Calculated properties

With r2SCAN+rVV10 with HSE06 band edges, we obtain for a trigonal Sm$_{2}$O$_{2}$S(0001)/cubic Ge(111) junction (remark: 4f levels left out) a valence-band offset (Sm$_{2}$O$_{2}$S minus Ge) of -3.00 eV and a conduction-band offset (Sm$_{2}$O$_{2}$S minus Ge) of 0.260 eV.
Calculations on the ML MoSe$_{2}$/CuZn(110) interface with r2SCAN+rVV10 with HSE06 band edges (remark: this method failed a lab check: a barrier's change between two contacts, against spectra) yield an electron Schottky barrier of 0.594 eV and a hole Schottky barrier of 1.21 eV.
Calculations on BiCo on amorphous ZrO2 with r2SCAN with HSE06 band edges (remark: a learned potential made the glass; doubtful) yield a hole Schottky barrier of 3.67 eV.
Calculations on rhombohedral Ni$_{3}$Se$_{2}$(10$\bar{1}$1) on a hexagonal BaAgSb(10$\bar{1}$0) substrate with r2SCAN+rVV10 (remark: this method failed a lab check: work of separation) yield an interface separation energy of 0.777 J m-2.
With r2SCAN+rVV10 with HSE06 band edges, we obtain for a monoclinic As$_{2}$Te$_{3}$(001)/rhombohedral RbLaO$_{2}$(10$\bar{1}$4) junction a valence-band offset (As$_{2}$Te$_{3}$ minus RbLaO$_{2}$) of 1.40 eV and a conduction-band offset (As$_{2}$Te$_{3}$ minus RbLaO$_{2}$) of -2.68 eV.
With r2SCAN meta-GGA, we obtain for KNbF6 [P42/mcm] a shear modulus of 4 GPa and an elastic modulus of 11 GPa.
With r2SCAN+rVV10 with HSE06 band edges, we obtain for a cubic TbNiSb(100)/cubic Si(100) junction, lattice match 2 (remark: 4f levels left out) a valence-band offset (TbNiSb minus Si) of 0.373 eV and a conduction-band offset (TbNiSb minus Si) of -0.295 eV.
With r2SCAN+rVV10, we obtain for tetragonal InGaP$_{2}$(100) [zincblende (110)] on a tetragonal LaOBr(001) substrate an interface separation energy of 0.196 J m-2, a d$_{min}$ (film–substrate) of 3.47 Å and an interface dipole of 0.218 eV.
With r2SCAN+rVV10, we obtain for Ir(001) on top of NaTaO$_{3}$(010) an interfacial separation of 2.49 Å.
Calculations on rhombohedral SrSn$_{2}$As$_{2}$(0001) on a hexagonal WSe$_{2}$(0001) substrate with r2SCAN+rVV10 (remark: this method failed a lab check: work of separation) yield an interface separation energy of 0.284 J m-2.
With r2SCAN+rVV10 with HSE06 band edges, we obtain for F-43m CdTe(110) on P212121 Rb2S5(001) a valence-band offset (CdTe minus Rb$_{2}$S$_{5}$) of 0.572 eV and a conduction-band offset (CdTe minus Rb$_{2}$S$_{5}$) of -0.894 eV.
With r2SCAN+rVV10, we obtain for chalcopyrite AgInTe$_{2}$(110) on a monoclinic ZrSe$_{3}$(001) substrate an interface separation energy of 0.214 J m-2, a d$_{min}$ (film–substrate) of 3.74 Å and an interface dipole of 0.0292 eV.
Calculations on a rhombohedral Ga$_{7}$Te$_{10}$(01$\bar{1}$2)/cubic CsCl(110) junction with r2SCAN+rVV10 with HSE06 band edges yield a valence-band offset (Ga$_{7}$Te$_{10}$ minus CsCl) of 2.62 eV and a conduction-band offset (Ga$_{7}$Te$_{10}$ minus CsCl) of -2.48 eV.
Calculations on Ti on InAlAs2(110) with r2SCAN with HSE06 band edges (remark: this method failed a lab check: a barrier's change between two contacts on one III–V crystal; this method failed a lab check: a barrier's change between two nitrides or other such compounds on Si or Ge) yield an electron Schottky barrier of 0.346 eV and a hole Schottky barrier of 1.01 eV.
Calculations on β-Ga2O3/β-AlIn0.25Ga0.75O3 on β-AlIn0.5Ga0.5O3(−201) with a dielectric-dependent hybrid+SOC (remark: this method failed a lab check: barrier for holes) yield a valence-band offset (β-Ga$_{2}$O$_{3}$ minus β-AlIn$_{0.25}$Ga$_{0.75}$O$_{3}$) of 0.0665 eV.
With r2SCAN+rVV10 with HSE06 band edges, we obtain for an orthorhombic GeSe(001)/cubic Si(110) junction, lattice match 4 a valence-band offset (GeSe minus Si) of 0.392 eV and a conduction-band offset (GeSe minus Si) of 0.608 eV.
Calculations on InSe(0001) (P6$_{3}$/mmc) on a tetragonal BaTiO$_{3}$(100) substrate with r2SCAN+rVV10 yield an interface separation energy of 0.334 J m-2, a d$_{min}$ (film–substrate) of 3.05 Å and an interface dipole of -0.244 eV.
With r2SCAN+rVV10, we obtain for P2/c ScNbO4(010) on Immm Na2PtO2(011) an interface separation energy of 1.14 J m-2, a d$_{min}$ (film–substrate) of 2.13 Å and an interface dipole of 2.21 eV.
Calculations on MnCo$_{2}$Ga$_{8}$ [Cmmm] with r2SCAN meta-GGA yield a formation enthalpy of -0.1 eV atom⁻¹.
With r2SCAN+rVV10, we obtain for α-Al(110) on a tetragonal ZnGeP$_{2}$(101) substrate a d$_{min}$ (film–substrate) of 2.43 Å and an interface dipole of -0.327 eV.
With r2SCAN+rVV10, we obtain for orthorhombic SrGd$_{2}$O$_{4}$(001) on an orthorhombic perovskite BaTiO$_{3}$(010) substrate an interface separation energy of 1.43 J m-2, a d$_{min}$ (film–substrate) of 1.95 Å and an interface dipole of 0.150 eV.
Calculations on tetragonal MoB(001) on a mullite-type Bi$_{2}$Al$_{4}$O$_{9}$(010) substrate with r2SCAN+rVV10 (remark: this method failed a lab check: work of separation) yield an interface separation energy of 0.479 J m-2.
With r2SCAN+rVV10 with HSE06 band edges, we obtain for a tetragonal MgF$_{2}$(100)/cubic BaSe(100) junction a valence-band offset (MgF$_{2}$ minus BaSe) of -5.17 eV and a conduction-band offset (MgF$_{2}$ minus BaSe) of 1.79 eV.
With r2SCAN+rVV10, we obtain for Ti(0001) on top of BaO-terminated BaZrO$_{3}$(001) (remark: this method failed a lab check: a work of adhesion's change between two substrates) a work of interfacial separation per unit area of 1.44 J m-2, a work of adhesion W$_{ad}$ (at most 2γ_metal) of 1.44 J m-2 and a contact angle (CA) of 114 deg.